First-principles data

Crystal	System	Functional	Remark	Segregation energy from substitutional solution in bulk iridium (negative when the solute is bound) [eV]
Ru at the Σ5 (210)[001] symmetric tilt grain boundary in fcc Ir	substituting for Ir 3.7 Å from the boundary plane, one solute atom per 0.83 nm²	r2SCAN	this method missed its lab check	0.02